At the DFT-r2SCAN level, substitutional N on an O site with added H near the amorphous HfO2/amorphous In3GaZn2O8 interface (6.4 Å into the amorphous In3GaZn2O8 from interface 1) (remark: one site in one model; includes a wider rearrangement of the stack; not checked against measurements) shows a binding energy Eb referenced to an isolated H atom, positive for a bound state, with the defect charge unchanged at +2 of 3.22 eV.

At the DFT-r2SCAN level, substitutional N on an O site with added H near the amorphous HfO2/amorphous InGaZn4O7 interface (0.5 Å into the amorphous InGaZn4O7 from interface 1) (remark: one site in one model; not checked against measurements) shows a binding energy Eb referenced to an isolated H atom, positive for a bound state, with the defect charge unchanged at 0 of 4.21 eV and a detachment energy of hydrogen as a free atom when the Fermi level lies at the conduction band edge of amorphous InGaZn4O7 of 3.79 eV.

According to HISS, an N dangling bond (backed by two Si) with added H near the interface of SiO2 on Si3N4 (6.0 Å into the amorphous Si3N4 from interface 2) (remark: one site in one model; a lower structure may be missing; not checked against measurements) has a binding energy Eb referenced to an isolated H atom, positive for a bound state, with the defect charge unchanged at 0 of 5.02 eV, an energy released on binding a free H atom, with the Fermi level at the valence-band maximum of amorphous Si3N4 of 4.51 eV, a hydrogen binding energy (positive when bound, relative to the free atom) for a midgap Fermi level in amorphous Si3N4 of 4.28 eV and a detachment energy of hydrogen as a free atom when the Fermi level lies at the conduction band edge of amorphous Si3N4 of 1.65 eV.

According to HISS, V_O–H complex near the a-Al2O3/a-InGaZn4O7 interface (0.7 Å into the amorphous Al2O3 from interface 1) (remark: one site in one model; includes a wider rearrangement of the stack; not checked against measurements) has a binding energy Eb referenced to an isolated H atom, positive for a bound state, with the defect charge unchanged at +1 of 3.81 eV.

According to DFT-HSE06, a Si dangling bond (backed by three O) with added H near the interface of SiO2 on Si(001) (model 4) (3.8 Å into the amorphous SiO2 from interface 1) (remark: one site in one model; a lower structure may be missing; this method missed its lab check) has a binding energy Eb referenced to an isolated H atom, positive for a bound state, with the defect charge unchanged at 0 of 4.27 eV, a dissociation energy to release a free H atom with the Fermi level at the VBM of Si (positive if bound) of 3.01 eV, a binding energy relative to an isolated H atom with the Fermi level at Si midgap (positive = bound) of 3.57 eV and a binding energy relative to an isolated H atom with the Fermi level at the Si conduction band minimum (positive = bound) of 4.13 eV.

According to DFT-HSE06, an O vacancy with added H near the interface of amorphous Al2O3 on amorphous InGaZnO4 (1.6 Å into the amorphous InGaZnO4 from interface 2) (remark: one site in one model; includes a wider rearrangement of the stack; not checked against measurements) has a binding energy Eb referenced to an isolated H atom, positive for a bound state, with the defect charge unchanged at +1 of 3.18 eV.

According to DFT-r2SCAN, a Ga vacancy with added H near the interface of amorphous SiO2 on amorphous InGaZnO4 (model 2) (2.4 Å into the amorphous InGaZnO4 from interface 1) (remark: one site in one model; the defect moves or rebonds away from this site; includes a wider rearrangement of the stack; not checked against measurements) has a binding energy Eb referenced to an isolated H atom, positive for a bound state, with the defect charge unchanged at 0 of 4.53 eV and a detachment energy of hydrogen as a free atom when the Fermi level lies at the conduction band edge of amorphous InGaZnO4 of 3.90 eV.

According to HISS, Sn substituting for In, with extra H, close to the interface of amorphous Al2O3 with bixbyite-type In2O3(001) (0.9 Å into the bixbyite In2O3 from interface 1) (remark: one site in one model; the passivant doesn't stay bonded at the defect; its depth differs with its charge; not checked against measurements) has a binding energy Eb referenced to an isolated H atom, positive for a bound state, with the defect charge unchanged at +1 of -0.50 eV.

At the HISS level, a C dangling bond (backed by three C, a C on a Si site of the top layer) with added H near the interface of SiO2 on the polar faces of 4H-SiC (model 4) (1.1 Å into the 4H-SiC from interface 1, the Si face, (0001), of 4H-SiC against SiO2) (remark: one site in one model; a lower structure may be missing; the same calculation in HSE06 missed its lab check) shows a binding energy Eb referenced to an isolated H atom, positive for a bound state, with the defect charge unchanged at 0 of 4.13 eV, a hydrogen binding energy referenced to the isolated atom (εF = E_VBM of 4H-SiC, positive if favorable) of 2.46 eV, a H removal energy referenced to the free atom at EF = (Ec + Ev)/2 of 4H-SiC (positive if bound) of 4.13 eV and a H binding energy Eb (free-atom reference, positive if bound, EF at the 4H-SiC CBM) of 4.13 eV.

At the DFT-r2SCAN level, substitutional Sn on an In site with added H near the amorphous HfO2/amorphous In2O3 interface (0.3 Å into the amorphous In2O3 from interface 1) (remark: one site in one model; not checked against measurements) shows a binding energy Eb referenced to an isolated H atom, positive for a bound state, with the defect charge unchanged at +1 of 1.77 eV.

At the HISS level, a Ga vacancy with added H near the interface of amorphous Al2O3 on amorphous InGa3Zn2O8 (2.2 Å into the amorphous InGa3Zn2O8 from interface 1) (remark: one site in one model; the defect moves or rebonds away from this site; not checked against measurements) shows a binding energy Eb referenced to an isolated H atom, positive for a bound state, with the defect charge unchanged at -2 of 4.98 eV and a detachment energy of hydrogen as a free atom when the Fermi level lies at the conduction band edge of amorphous InGa3Zn2O8 of 3.23 eV.

At the DFT-r2SCAN level, substitutional Hf on an Ga site with added H near the amorphous HfO2/amorphous InGa3Zn2O8 interface (2.8 Å into the amorphous InGa3Zn2O8 from interface 1) (remark: one site in one model; includes a wider rearrangement of the stack; not checked against measurements) shows an energy released on binding a free H atom, with the Fermi level at the valence-band maximum of amorphous InGa3Zn2O8 of 5.08 eV, a hydrogen binding energy (positive when bound, relative to the free atom) for a midgap Fermi level in amorphous InGa3Zn2O8 of 4.22 eV and a detachment energy of hydrogen as a free atom when the Fermi level lies at the conduction band edge of amorphous InGa3Zn2O8 of 3.37 eV.

According to HISS, V_O–H complex near the a-Al2O3/a-In3GaZn2O8 interface (0.4 Å into the amorphous In3GaZn2O8 from interface 1) (remark: one site in one model; a lower structure may be missing; the passivant doesn't stay bonded at the defect; its depth differs with its charge; not checked against measurements) has an energy released on binding a free H atom, with the Fermi level at the valence-band maximum of amorphous In3GaZn2O8 of 5.59 eV, a hydrogen binding energy (positive when bound, relative to the free atom) for a midgap Fermi level in amorphous In3GaZn2O8 of 4.00 eV and a detachment energy of hydrogen as a free atom when the Fermi level lies at the conduction band edge of amorphous In3GaZn2O8 of 2.40 eV.

At the HISS level, an O vacancy with added H near the HfO2/Si(001) interface (0.3 Å into the amorphous HfO2 from interface 1, the upper (001) face of Si against HfO2) (remark: one site in one model; a lower structure may be missing; the passivant doesn't stay bonded at the defect; the defect moves or rebonds away from this site; not checked against measurements) shows a binding energy Eb referenced to an isolated H atom, positive for a bound state, with the defect charge unchanged at +2 of 3.99 eV.

According to DFT-r2SCAN, a Ge dangling bond (backed by three Ge) with added H near the interface of nitrided GeO2 on Ge(001) (0.9 Å into the Ge from interface 1) (remark: one site in one model; a lower structure may be missing; not checked against measurements) has a binding energy Eb referenced to an isolated H atom, positive for a bound state, with the defect charge unchanged at 0 of 3.04 eV, a dissociation energy to release a free H atom with the Fermi level at the VBM of Ge (positive if bound) of 2.86 eV, a binding energy relative to an isolated H atom with the Fermi level at Ge midgap (positive = bound) of 2.73 eV and a binding energy relative to an isolated H atom with the Fermi level at the Ge conduction band minimum (positive = bound) of 2.60 eV.

At the DFT-r2SCAN level, a Si dangling bond (backed by two N and one O) with added H near the interface of Si2N2O on Si(001) (3.5 Å into the amorphous Si2N2O from interface 1) (remark: one site in one model; a lower structure may be missing; not checked against measurements) shows a binding energy Eb referenced to an isolated H atom, positive for a bound state, with the defect charge unchanged at 0 of 4.09 eV, a dissociation energy to release a free H atom with the Fermi level at the VBM of Si (positive if bound) of 4.09 eV, a binding energy relative to an isolated H atom with the Fermi level at Si midgap (positive = bound) of 4.09 eV and a binding energy relative to an isolated H atom with the Fermi level at the Si conduction band minimum (positive = bound) of 4.09 eV.